Calculated properties

compound	space group	case	theory	remark	result
SiO<sub>2</sub> on the (0001) and (000-1) surfaces of 4H-SiC	-	C atom (bonded to 3 Si at 1.88 to 1.90 Å and 1 P at 1.89 Å; bonded to the added P; 1.4 Å into the 4H-SiC from the interface at the Si face (0001) of 4H-SiC) at a Si dangling bond (backed by three C) with P in place of the Si (charge 0; 0.6 Å into the 4H-SiC from the interface at the Si face (0001) of 4H-SiC) in a stack	HSE06 ΔSCF	atoms' shifts narrowly missed their lab check; one small model of the interface	core-level C 1s binding-energy shift (relative to the mean line inside the 4H-SiC without the defect) 0.32 eV
atomic H adsorbate on the Si termination of NbSi<sub>2</sub>(10-12) after preadsorption of F to an areal density of 13.7 atoms/nm²	-	1.53 nm² of surface per periodic cell	rev-vdW-DF2	the surface itself rearranges; may include a further rebuilding of the surface	net Bader charge on the adsorbate -0.61 e; work function change on adsorption -0.06 eV; highest harmonic wavenumber of the adsorbate 1830 cm-1
hydroxylated α-Al<sub>2</sub>O<sub>3</sub>(0001) slab carrying 15.3 bridging OH groups per square nanometer of surface	-	O atom (in a molecule with no bond to the surface; bonded to C; accepting 2 H bonds from O) of intact adsorbed 2,2,6,6-tetramethyl-3,5-heptanedione (enol), adsorbate coverage of 0.73 per nm²	HSE06 ΔSCF on r2SCAN+rVV10 geometries	its lab check passed, but had no case like this	core-level O 1s binding energy (from the vacuum level of the adsorbate-free surface, calibrated to one measured line) 536.44 eV; core-level O 1s binding-energy shift (relative to the substrate's own line) 2.28 eV
non-crystalline In–Ga–Zn oxide with [In]:[Ga]:[Zn] = 1:2:1	-	H atom (neighbours Zn at 1.71 Å (which has 3 O), In at 1.98 Å (4 O); nearest O at 2.72 and 2.80 Å) at an O vacancy holding one H (charge 0; as H on metal; the missing O was bonded to 1 In, 1 Ga and 1 Zn; nearest metals Zn at 1.7 Å, Ga at 2.0 Å, In at 2.6 Å, Ga at 3.1 Å and Ga at 3.3 Å)	LAK on r2SCAN geometries	a learned potential made the glass; it may ionize in a larger cell; this form is never the stable one in HSE06	net s spin on the atom (in its PAW sphere) 0.022 electrons
4H-SiC	P6<sub>3</sub>mc	substitutional tantalum on the carbon site, 4H polytype, Ta displaced from the quasi-cubic C site into a vacancy-interstitial-like configuration, q = +3, defect density 1e20 cm^-3, without phonon-carrier scattering, within the RTA at 300 K	HSE06 (partly with r2SCAN force constants) + T-matrix and Boltzmann transport	the same calculation in r2SCAN missed its lab check on dopants that give free carriers; the defect's scattering is probably a little low; from a small supercell, whose images affect the defect strongly	phonon frequency (below which 50% of the heat is carried) 2.1 THz; phonon mean free path (below which 50% of the heat is carried) 1200 nm
amorphous phase of GeSe	-	one N2 molecule, at one cell's bottleneck, in a ring of 11 Ge and 5 Se atoms, centred 1.8 Å from the nearest atom of the undisturbed glass, closest contact N to Se 2.88 Å, at the transition state	r2SCAN+rVV10	a learned potential made the glass; the top is approximate, as no saddle converged	harmonic wavenumber of the guest with the glass held still (highest mode) 2450 cm-1; harmonic wavenumber of the guest with the glass held still (2nd highest mode) 240 cm-1; harmonic wavenumber of the guest with the glass held still (3rd highest mode) 200 cm-1; harmonic wavenumber of the guest with the glass held still (4th highest mode) 120 cm-1; harmonic wavenumber of the guest with the glass held still (5th highest mode) 100 cm-1
thermal ALD of Cu on Cu(111) from [Cu(iPr-amd)]2, then HI, then H2	-	doses: 10 Pa for 2 s then 100 Pa for 10 s then 100 Pa for 10 s, with 5 s purges, iPr-amd: N,N'-diisopropylacetamidinate	a mean-field microkinetic model on rev-vdW-DF2 (worse than guessing on published processes)	this model missed its lab check; the precursor already loosens a ligand as it lands; the model has no sink for the precursor's carbon, so any that stays limits growth; unlimited, CVD-like growth from an endless supply of gas, with solid C favoured	net Cu growth per cycle (400 °C) 21000 atoms/nm²
single In adatom at an A step (with a square microfacet) of Rh(111)	-	-	PBEsol	-	energy at the step's foot relative to the terrace -0.977 eV
reaction Ru(acac)2(CO)2* → Ru(CH3C(O)CC(CH3)O)(acac)(CO)2* + H* on Al-terminated RuAl(100) precovered with 11.2 H per nm²	-	1.61 nm² cell, acac: acetylacetonate	harmonic transition-state theory on optB88-vdW//rev-vdW-DF2	the same calculation in rev-vdW-DF2 missed its lab check on clean surfaces' barriers; the barrier may be far too high, as the path may not begin at the reactant's lowest pose; any barrier to entering the layer is left out; may be too fast, as any rise to the separated fragments isn't counted	log10 of the reaction probability per collision from the gas (300 °C, if the layer doesn't block it) 0.0
single Re atom adsorbed on Ag(111)	-	-	RPBE	the same calculation in r2SCAN+rVV10 missed its lab check on metal adatoms	adsorption energy from the free atom (negative if bound) -1.442 eV
non-crystalline In–Ga–Zn oxide with [In]:[Ga]:[Zn] = 3:1:1	-	In atom (bonded to 4 O at 1.99 to 2.10 Å), pristine structure from quench run 6	r2SCAN with semicore states	such values missed their lab check, which had only other elements; a learned potential made the glass	quadrupole coupling C_Q of ¹¹⁵In -289 MHz
aqueous cleavage of the Si-O bond of Si(NH2)(OH)2-OSiH3 (a cluster model of silicon oxynitride) by HO2⁻ (keeping its O-O bond)	-	3 added explicit waters, c(etchant) = 1 mol/L, along the associative path	r2SCAN-D4/SMD//B3LYP-D4	this method missed its lab check	Gibbs energy barrier at 25 °C (largest rise from the reactants or any minimum reached first) 44.4 kJ/mol; log10 of the Eyring rate per bond in s⁻¹ (25 °C, 1 mol/L of etchant) 5.0
In2O3 (Ia-3) with Mo on 3.12% of the In sites (9.5×10²⁰ cm⁻³)	-	periodic array of neutral dopants, site beside 6 O, at the undoped r2SCAN lattice, site symmetry -3, no spin-orbit coupling	HSE06 on r2SCAN geometries	not checked against measurements; another form is close in energy, and other methods may prefer it; other states lie between the host-like edges	calculated gap between the doped cell's filled and empty bands (at the sampled k-points) 0.238 eV
hydroxylated (001)-oriented monoclinic HfO<sub>2</sub> surface with 7.6 × 10¹⁴ bridging OH/cm²	-	band of the bend of OH bonded to two Hf and Mo (the lower in wavenumber of 2 such; one mode per cell) at the reacting site before the step O-H* + O-MoO2Cl* → (O)2MoO2* + HCl (earlier: MoO2Cl2 binds at O-H and loses Cl as HCl), cell covering 1.1 square nanometres	PBEsol	not checked against measurements; less sure, as it couples to atoms that were held; rough, from few k-points	infrared intensity (per cell, summed over both in-plane directions) 410 km/mol
acetic acid adsorbed on fluorinated bixbyite Y2O3(111), with 9.3 F per nm²	-	adsorbed as the whole molecule, 0.52 per square nanometre	rev-vdW-DF2//r2SCAN+rVV10	not checked against measurements; one of several forms of this termination; at best metastable, as a reacted form is lower in r2SCAN+rVV10	adsorption energy (negative if bound) -1.06 eV
amorphous In-Ga oxide (In:Ga = 1:5)	-	Ga atom (bonded to 5 O at 1.82 to 1.96 Å), defect-free, quenched sample 5	LAK on r2SCAN geometries	such values missed their lab check; a learned potential made the glass	quadrupole coupling C_Q of ⁷¹Ga 17.1 MHz
non-crystalline In–Ga–Zn oxide with [In]:[Ga]:[Zn] = 2:1:3	-	Ga atom (bonded to 4 O; 3.80 Å from the defect) at an O vacancy (charge +2; the missing O was bonded to 2 In and 1 Zn; nearest metals Zn at 2.4 Å, Zn at 2.6 Å, In at 2.7 Å, In at 3.0 Å and In at 3.1 Å)	HSE06 on r2SCAN geometries	such values missed their lab check; a learned potential made the glass	quadrupole coupling C_Q of ⁷¹Ga 15.9 MHz
the gas-phase ligand exchange W(CH3)3F3 + Al(CH3)3 → W(CH3)4F2 + Al(CH3)2F	-	-	PBE0-D3(BJ)//ωB97X-D3(BJ)	not checked against measurements	transition-state enthalpy at 298 K (relative to the separated reactants, singlet path, step 2 of 2) -60.1 kJ/mol
non-crystalline In-Ga oxide of metal composition In:Ga = 3:1	-	In atom (bonded to 6 O; 2.93 Å from the defect) at interstitial H (charge +1; as a hydroxyl; nearest metals In at 2.4 Å, In at 2.6 Å, In at 2.6 Å, In at 2.8 Å and In at 2.9 Å)	r2SCAN	such values missed their lab check, which had only other elements; a learned potential made the glass	quadrupole coupling C_Q of ¹¹⁵In -131 MHz; field-gradient asymmetry η 0.73
S adsorbed on clean Mo(211), coverage 6.2 nm⁻²	-	removal of one surface atom as Mo(g), simulation cell with a 0.97 nm² cross-section parallel to the surface	rev-vdW-DF2//r2SCAN+rVV10	not checked against measurements; an upper bound; r2SCAN+rVV10's magnetism here may be an artefact	removal energy (at the easiest site found, with any ligands taken from the surface) 7.12 eV
non-crystalline Ga-Zn oxide of metal composition Ga:Zn = 1:2	-	Zn atom (bonded to 4 O at 1.88 to 2.10 Å) (the lower in coupling of 2 such), pristine structure from quench run 7	LAK on r2SCAN geometries	such values missed their lab check; a learned potential made the glass	quadrupole coupling C_Q of ⁶⁷Zn 21.6 MHz
silicon-rich hydrogenated amorphous silicon nitride (SiN:H) with 13% H (modelled as Si52N56H16)	-	reaction Si-H + H2 → Si-H + H2 of one molecule with one Si-H bond, at one 1.46 Å bond picked as typical, with the attacked Si bonded to 1 H, 2 N and 1 Si, and the leaving H to 1 Si, in the product	r2SCAN+rVV10	the glass is a bond-switching model	distance from the attacked Si to the molecule's attacking H 1.46 Å
zinc-blende InP	F-43m	substitutional fluorine on the phosphorus site, defect charge +2, F relaxes away from the ideal site	PBEsol (partly with r2SCAN force constants) + T-matrix	not checked against measurements; the defect's scattering is probably a little low; a charged defect's resonance can depend on the cell's size; rough, as an atom is too loosely held to be harmonic	lowest resonant phonon-scattering frequency (sharp or broad, from the scattering phase shifts) 1.0 THz
AlHF2 adsorbed on Pt(111)	-	-	detailed balance with unit sticking on r2SCAN+rVV10//rev-vdW-DF2	the same calculation in rev-vdW-DF2 missed its lab check on binding energies	log10 of the desorption rate constant in s⁻¹ (200 °C) 2.9; log10 of the desorption rate constant in s⁻¹ (300 °C) 5.1; log10 of the desorption rate constant in s⁻¹ (400 °C) 6.6
clean (110) surface of tungsten	-	Cl atom (bonded to Ti, and to W of the surface; one of 4 alike) of intact adsorbed TiCl4, adsorbate coverage of 0.88 per nm²	r2SCAN+rVV10	at best metastable, as a reacted form is lower	bond length Cl-Ti 2.41 Å; bond length Cl-W (to the surface) 2.50 Å; height above the adsorbate-free surface's top heavy atom 2.6 Å
reaction Hf(CpH)Cl* → Hf(CpH)* + Cl* on Hf/N-terminated HfN(100)	-	-	rev-vdW-DF2	this method puts whole depositions too far uphill	reaction energy (each species adsorbed separately) 0.60 eV
TiC	Fm-3m	O trapped at a vacancy of C, O next to 6 Ti	r2SCAN	-	vibrational energy ħω of O in the fixed host (lowest of three modes) 50 meV; vibrational energy ħω of O in the fixed host (middle of three modes) 50 meV; vibrational energy ħω of O in the fixed host (highest of three modes) 50 meV
reaction Ir(C2H4)2(acac)* + O* → Ir(C2H4)2* + CH3C(O)2CHC(CH3)O* on Ir(100)	-	acac: acetylacetonate	RPBE//rev-vdW-DF2	this method puts whole depositions too far uphill; a bond is so stretched that an adsorbate may be little more than its pieces	reaction energy (each species adsorbed separately) -0.82 eV
diamond-cubic Ge	-	arsenic-vacancy complex, at the measured lattice, charge -2, spin 1/2, about Cs symmetry, nucleus: Ge with 4 Ge at 2.45 to 2.46 Å, 4.28 Å from the atom with the most spin, mean of 2 alike	DD-PBE0 on HSE06 geometries	probably depends on the cell's size; sensitive to the k-mesh	net spin on the atom (in its Voronoi cell) 0.019 electrons
bare GaN(10-10)	-	surface N atom (bonded to 3 Ga, and to Zr of the adsorbate; 0.1 Å below the adsorbate-free surface's top heavy atom; one of 2 alike) beside intact adsorbed ZrCl4, coverage 1.01 per nm²	r2SCAN+rVV10	-	shortest bond length N-Ga 1.94 Å; longest bond length N-Ga 1.99 Å; bond length N-Zr (to the adsorbate) 2.10 Å
orthorhombic TiSi<sub>2</sub>	Fddd	unsupported (111) film with a thickness of 1.24 nm, made, shortest axis a, longest axis c, slab of 20 atomic planes terminated by Si on both sides, cut 0.28 Å above the next Si plane, top face carrying an ordered O layer at 4.4 atoms nm⁻²	r2SCAN	partly reconstructed from the ideal cut	height of O above the film's highest atom 1.06 Å; shortest distance from adsorbed O to Si 1.68 Å
the reactant complex of the gas-phase ligand exchange MoH3Cl + AlH3 → MoH4 + AlH2Cl	-	triplet	ωB97X-D3(BJ)	-	Al-Cl distance (bond that the reaction forms) 4.84 Å; Al-Cl Mayer bond order (bond that the reaction forms) 0.00